The N_Si-Ge_Si complex in diamond cubic Si (Fd3̄m) (net spin 0 μB at charge +1 and 1 μB at charge 0) was studied in hybrid DFT (HSE06) (remark: the carrier changes its orbital on the way; such barriers missed their lab check, and real ones can be far lower), where its Marcus barrier for electron capture in charge state +1 equals 0.16 eV, its ΔEb for hole capture, q = 0 (classical, from potential energy curves along the configuration coordinate) equals 0.03 eV and its Marcus hole-capture barrier, q = 0 equals 0.00 eV.